Computed values

At the r2SCAN level, Sc4Mg3Se8 (C2/m) shows a net moment of 0.00 μB per atom.
At the r2SCAN+U level, NiBa2SbO6 (Fm-3m) shows a net moment of 0.10 μB per atom.
According to r2SCAN, Pt4TiMg3 (P4/mmm) has a net moment of 0.09 μB per atom.
At the r2SCAN level, NiTi4Sb2 (I4/mcm) shows a net moment of 0.00 μB per atom.
At the r2SCAN+rVV10 level, TiAlLa3Se7 (P63) shows a net moment of 0.17 μB per atom.
At the r2SCAN+U level, UTlKI6 (P-31c) shows a net moment of 0.22 μB per atom.
At the r2SCAN level, rhombohedral Co17Y2 shows a net moment of 1.51 μB per atom. When it is measured, the saturation moment per atom is 1.42 μB (Th2Zn17 type).
According to r2SCAN+rVV10, ScLaAs (P4/nmm) has a net moment of 0.32 μB per atom.
According to r2SCAN+U, Rb2CdNp3O12 (P-1) has a net moment of 0.06 μB per atom.
At the r2SCAN level, Y3MnGa12 (P4/mmm) shows a net moment of 0.23 μB per atom.
According to r2SCAN+U, Hf2CrBa3O9 (C2/m) has a net moment of 0.00 μB per atom.
According to r2SCAN, GaMn4Cr (C2/m) has a net moment of 0.00 μB per atom.